Simulation summary

At the ωB97M-V//ωB97X-D3(BJ) level, gaseous CCl2I2 (name: dichlorodiiodomethane) (remark: not checked against measurements) shows an IP_ad (cation rearranges during geometry optimization) of 9.23 eV, an electron affinity (vertical) of 0.92 eV, an adiabatic EA of 1.80 eV and an anion vertical electron detachment energy (VEDE) of 2.81 eV.

According to ωB97M-V//ωB97X-D3(BJ), gaseous Ta(CF3)F3 (name: trifluoro(trifluoromethyl)tantalum) (remark: not checked against measurements) has an IP_ad (cation rearranges during geometry optimization) of 6.69 eV.

According to CCSD(T)//ωB97X-D3(BJ), gaseous WO(NMe2) (name: (dimethylamido)oxotungsten) (remark: not checked against measurements; a ground state's spin is unsure) has an ionization energy (adiabatic) of 7.09 eV, an adiabatic EA of 1.20 eV and an anion vertical electron detachment energy (VEDE) of 1.25 eV.

According to r2SCAN-D4//ωB97X-D3(BJ), gaseous Ge(SiH3)2 (name: bis(silyl)germanium) (remark: not checked against measurements) has an ionization energy (adiabatic) of 7.71 eV, an electron affinity (vertical) of 1.92 eV, an adiabatic EA of 2.18 eV and an anion vertical electron detachment energy (VEDE) of 2.31 eV.

At the B2GP-PLYP-D3(BJ)//ωB97X-D3(BJ) level, gaseous GaH2(NEtMe) (name: (ethylmethylamido)dihydridogallium) (remark: not checked against measurements) shows an ionization energy (adiabatic) of 7.80 eV.

At the r2SCAN-D4//ωB97X-D3(BJ) level, gaseous Te(NMe2)2 (name: bis(dimethylamido)tellurium) (remark: not checked against measurements) shows an ionization energy (adiabatic) of 6.83 eV, an adiabatic EA of 0.73 eV and an anion vertical electron detachment energy (VEDE) of 1.55 eV.

According to CCSD(T)//ωB97X-D3(BJ), gaseous ZrFCl3 (name: trichlorofluorozirconium) (remark: not checked against measurements) has an ionization energy (adiabatic) of 11.47 eV, an electron affinity (vertical) of 0.63 eV, an adiabatic EA of 1.36 eV and an anion vertical electron detachment energy (VEDE) of 2.17 eV.

At the r2SCAN-D4//ωB97X-D3(BJ) level, gaseous [CuBr]2 (name: copper monobromide dimer) (remark: not checked against measurements) shows an ionization energy (adiabatic) of 8.30 eV, an electron affinity (vertical) of 1.03 eV, an AEA with rearrangement upon electron attachment of 1.82 eV and a vertical detachment energy of the rearranged anion of 2.50 eV.

At the r2SCAN-D4//ωB97X-D3(BJ) level, gaseous Zn(CF3)2 (name: bis(trifluoromethyl)zinc) (remark: not checked against measurements) shows an ionization energy (adiabatic) of 9.87 eV, an adiabatic EA of 1.06 eV and an anion vertical electron detachment energy (VEDE) of 2.22 eV.

At the B2GP-PLYP-D3(BJ)//ωB97X-D3(BJ) level, gaseous ZrCl3(NMe2) (name: trichloro(dimethylamido)zirconium) (remark: not checked against measurements; a structure keeps a stray imaginary mode) shows an ionization energy (adiabatic) of 8.59 eV.

According to PBE0-D3(BJ)//ωB97X-D3(BJ), gaseous AlH(tBu) (name: (tert-butyl)hydridoaluminium) has an ionization energy (adiabatic) of 6.45 eV.

According to ωB97M-V//ωB97X-D3(BJ), gaseous WFCl (name: chlorofluorotungsten) (remark: not checked against measurements; a ground state's spin is unsure) has an ionization energy (adiabatic) of 8.48 eV, an electron affinity (vertical) of 1.14 eV, an adiabatic EA of 1.54 eV and an anion vertical electron detachment energy (VEDE) of 2.08 eV.